Calculated properties

We ran r²SCAN on Sc₄VMo₇B₈C₄ [Amm2] and found that its average volume per atom is 10.9 Å³ per atom.
When Ba2Mn3Sb2O2 [I4/mmm] is calculated with r²SCAN, the average volume per atom is 22.0 Å³ per atom.
When Ti3Si [I-4] is calculated with r²SCAN, the average volume per atom is 16.3 Å³ per atom.
When Ta₆CN₂ [P3̄1m] is calculated with r2SCAN+rVV10, the average volume per atom is 13.4 Å³ per atom.